Within PET-OMAD-S (machine-learned potential), Ge2Si (I4/mmm) is found to have a total-energy difference E − E_Cmcm of 324.3 meV/atom.

BaWO4 (I41/amd) was studied in MACE-MPA-0 (machine-learned potential), where its total-energy difference E − E_Cmcm equals -37.88 meV/atom.

SrHfO3 (Pnma) was studied in MACE-MPA-0+D3(BJ) (machine-learned potential), where its total-energy difference E − E_Cmcm equals -5.71 meV/atom.

rocksalt SnTe (Fm-3m, cubic) was studied in rev-vdW-DF2, where its total-energy difference E − E_Cmcm equals -35.37 meV/atom.